When the (112) monoclinic Hf3Be2B4 surface (C2/m) is calculated with r2SCAN, the surface energy γ is 2.87 J/m².

When rhombohedral MgPtO3 (R3c) is calculated with r2SCAN, the modulus of rigidity (G) is 95 GPa and the modulus of elasticity is 247 GPa.

When Mg5Se4S (R-3m) is calculated with r2SCAN+rVV10, the mass density is 3.96 g/cm^3, the E_compound − E_competing phases is 8 meV per atom and the E_coh per atom is 3.81 eV/atom.

We ran r2SCAN on the (11-2) triclinic Mg16Sn8Ge8P31N surface (P1) (remark: perhaps lowered by a distortion) and found that its surface energy γ is 0.89 J/m².

We ran r2SCAN on the (001) tetragonal Ta4GeB surface (P4/nbm) and found that its surface energy γ is 2.40 J/m².

We ran r2SCAN+D4 on monoclinic NbTeSe (P21/m) and found that its formation energy from the elements is -0.73 eV/atom.

We ran r2SCAN on the (12-1) monoclinic Ca7MnV8O16 surface (C2) (remark: may be polar) and found that its surface energy γ is 1.03 J/m².

When cubic TiW (Fd-3m) is calculated with r2SCAN, the incompressibility is 180 GPa.

When trigonal Fe2Zn5 (P3m1) is calculated with r2SCAN, the formation energy from the elements is -0.01 eV/atom.

We ran r2SCAN+rVV10 on the (013) monoclinic KAg2Te2 surface (P21/m) and found that its surface energy γ is 0.44 J/m².

We ran the study of adsorption in HSE06 (starting from r2SCAN's structures) on the (100) surface of Be2SnSiP4 (I-4) and found that its adsorption energy E_ads of O at the HSE06 level is -1.16 eV, its adsorption energy E_ads of S at the HSE06 level is -1.62 eV and its HSE06 adsorption energy of O relative to that of S is 0.46 eV.

When the (110) body-centered cubic Nb surface is calculated with RPBE, the RPBE ΔE_ads(*O) is -1.992 eV.

When hexagonal Y5Hg3 (P63/mcm) is calculated with r2SCAN+rVV10 (remark: the magnetic order is undecided), the largest local moment is 0.09 μB, the magnetization is 0.05 T, the abs(P(E_F)) is 15 % and the energy by which FM order is favored over the best competing order is 1 meV per magnetic atom.

We ran r2SCAN on Ta6Nb5Rh (Immm) and found that its total magnetic moment per atom is 0.00 μ_B/atom.

We ran r2SCAN on interstitial H in Ni7Zn6Ge2 (Fd-3m) and found that its E_b of one added H atom is -0.59 eV, its ΔV_rel(H_i) is 2.7 Å3 and its net spin moment change of the simulation cell after inserting one hydrogen atom is 0.00 μB.

When monoclinic BiScO4 (P2/c) is calculated with a fit to the RPA's screening (on r2SCAN's bands), the screening wave vector is 1.38 Å⁻¹.

When monoclinic RbAs3O8 (C2/c) is calculated with HSE06, the theoretical lowest direct bandgap is 4.68 eV, the mass density is 4.17 g/cm^3 and the E_compound − E_competing phases is -35 meV per atom.

When monoclinic Hg2CdS3 (Cc) is calculated with G0W0 from r2SCAN (with r2SCAN's spin-orbit coupling added), the minimum vertical band gap from one-shot GW with spin-orbit coupling is 0.80 eV and the theoretical difference between the direct and fundamental band gaps (G0W0+SOC) is 0.00 eV.

When orthorhombic Sr4Cu2O7 (Cmmm) is calculated with r2SCAN, the total magnetic moment per atom is 0.00 μ_B/atom.

When cubic Ga4AsP3 (P-43m) is calculated with HSE06, the N_v*K* for holes (HSE06) is 2.1, the m_h* in the lightest direction (HSE06) is 0.45 m_e, the m_h* in the heaviest direction (HSE06) is 0.45 m_e, the smallest HSE06 direct gap between the top two valence bands near the band edge is 0.00 eV, the assured p-type complexity factor at the HSE06 level is 2.1 and the assured HSE06 hole DOS effective mass is 0.74 m_e.

We ran r2SCAN on cubic DyAl3 (Pm-3m) and found that its formation energy from the elements is -0.46 eV/atom.

When tetragonal CdAs2 (I4122) is calculated with the study of doping limits (r2SCAN, against HSE06's band edges), the depth of the n-type pinning level below the bottom of the conduction band is -0.44 eV and the VBM-referenced Fermi energy at the hole-doping limit is 0.03 eV.

We ran r2SCAN on cubic Dy3Rh8Sb4 (Fm-3m) and found that its E_form of the lowest-energy stoichiometric antisite pair is 0.99 eV.

We ran r2SCAN on MoBe3Cd4Sn8P16 (I-4) and found that its total magnetic moment per atom is 0.00 μ_B/atom.